Computed values

NaGaF4 (R-3m) by LDA => computed E_gap 4.40 eV
MgNi2O3 (P-3m1, trigonal) by WC => computed E_gap 0.34 eV
Ni-diopside (CaNiSi2O6), +2% [001] uniaxial strain by PBE+U => computed E_gap 4.41 eV
TaWC2 (P3m1, trigonal), -2.4% [1-100] uniaxial strain by r²SCAN => computed E_gap 0.00 eV